First-principles data

When a single Hf adatom at a B step (with a triangular microfacet) of Ti(0001) is calculated with transition-state theory on PBEsol (remark: the same calculation in r2SCAN+rVV10 missed its lab check on barriers; the adatom is metastable, as it's lower once it enters or rearranges the surface), the hopping rate per path along the step edge, at its foot, at 25 °C is 2e+06 s⁻¹, the hopping rate per path along the step edge, at its foot, at 100 °C is 3.1e+07 s⁻¹, the hopping rate per path along the step edge, at its foot, at 250 °C is 6.9e+08 s⁻¹ and the hopping rate per path along the step edge, at its foot, at 400 °C is 3.9e+09 s⁻¹.

We ran transition-state theory on PBEsol with r2SCAN+rVV10's prefactor on one Ag adatom at the triangular-microfaceted B step of the Os(0001) surface (remark: the same calculation in r2SCAN+rVV10 missed its lab check on barriers) and found that its hopping rate per path along the step edge, at its foot, at 25 °C is 54000 s⁻¹, its hopping rate per path along the step edge, at its foot, at 100 °C is 1.7e+06 s⁻¹, its hopping rate per path along the step edge, at its foot, at 250 °C is 8.5e+07 s⁻¹ and its hopping rate per path along the step edge, at its foot, at 400 °C is 7.5e+08 s⁻¹.

We ran transition-state theory on r2SCAN+rVV10 on Mg/Ir(100), single adatom at a close-packed step (remark: this method missed its lab check on barriers) and found that its hopping rate per path along the step edge, at its foot, at 25 °C is 220000 s⁻¹, its hopping rate per path along the step edge, at its foot, at 100 °C is 6.6e+06 s⁻¹, its hopping rate per path along the step edge, at its foot, at 250 °C is 3.3e+08 s⁻¹ and its hopping rate per path along the step edge, at its foot, at 400 °C is 2.8e+09 s⁻¹.